HSE06 predicts that InBiV<sub>2</sub>O<sub>8</sub> (P2/c) (SL with (m, n) = (2, 2)) has a median energy of the optical transitions of 7.288 eV.
HSE06+BSE gives RbCuC<sub>2</sub> (P4<sub>2</sub>/mmc) a median energy of the optical transitions of 4.090 eV.
r2SCAN predicts that argutite (germanium dioxide) has a median energy of the optical transitions of 11.36 eV.
DD-RSH-CAM predicts that Ba<sub>2</sub>CPNI<sub>2</sub> (Cm) has a median energy of the optical transitions of 8.097 eV.
PBE0 predicts that Pb3SnSe2Te2 (Cm) has a median energy of the optical transitions of 3.285 eV.
HSE06+BSE predicts that BaHgO<sub>2</sub> (R-3m) has a median energy of the optical transitions of 7.053 eV.
B3LYP predicts that antifluorite dimagnesium carbide has a median energy of the optical transitions of 5.812 eV.
MGGAC predicts that reidite (zirconium silicate) has a median energy of the optical transitions of 10.26 eV.